InAl3N3P (Pm) was studied in DFT (PBEsol), where its E_form equals -0.77 eV/atom. trigonal CsGeSbBr6 (P312, no. 149) was studied in r2SCAN+D3(BJ), where its E_form equals -1.12 eV/atom. Within DFT (PBEsol), cubic Hf2VPt (Fm-3m, no. 225) is found to have an E_form of -0.44 eV/atom. InTe (P-6m2) was studied in r2SCAN+rVV10 (remark: doubtful: it includes the strain energy of another functional's geometry), where its E_form equals -0.44 eV/atom. As measured, InTe (I4/mcm) has a formation enthalpy of -17.2 kcal/mol (298 K). rhombohedral ordered In0.75Al0.25N (R3m, no. 160) was studied in HSE06 hybrid DFT, where its E_form equals -0.22 eV/atom. hexagonal Zr3Li3Cu2 (P-62m, no. 189) was studied in DFT (PBEsol), where its E_form equals 0.13 eV/atom. Within PET-OMat-S+D3(BJ) (machine-learned potential), trigonal NaLi2ScP2 (P-3m1, no. 164) is found to have an E_form of -0.92 eV/atom. Within DFT (PBEsol), cubic Ca6ZrS8 (Fm-3m, no. 225) is found to have an E_form of -2.10 eV/atom. tetragonal SrIrSi (P4/nmm, no. 129) was studied in MACE-MPA-0 (machine-learned potential) (remark: doubtful: it relaxed to a cell whose proportions differ from the given one's by over 8%), where its E_form equals -0.73 eV/atom. Within DFT-LDA, trigonal Hg3SSe2 (P3m1, no. 156) is found to have an E_form of -0.20 eV/atom. HfTiIr2Ag2Ga2 (P-4m2) was studied in DFT (PBEsol), where its E_form equals -0.39 eV/atom. tetragonal Mg2PbZnSe4 (I-42m, no. 121) was studied in PET-MAD-S 1.6+D3(BJ) (machine-learned potential), where its E_form equals -1.00 eV/atom. orthorhombic TaZr2TiN4 (Pmm2, no. 25) was studied in vdW-DF2 (remark: doubtful: it includes the strain energy of another functional's geometry), where its E_form equals -1.62 eV/atom. V2Pt2S6TeSe (Cm) was studied in r2SCAN meta-GGA (remark: doubtful: it includes the strain energy of another functional's geometry), where its E_form equals -0.66 eV/atom. ZrPtZn (Cmcm) was studied in DFT-LDA, where its E_form equals -0.85 eV/atom. orthorhombic Mg2Cd3SSe4 (Imm2, no. 44) was studied in vdW-DF2, where its E_form equals -0.97 eV/atom.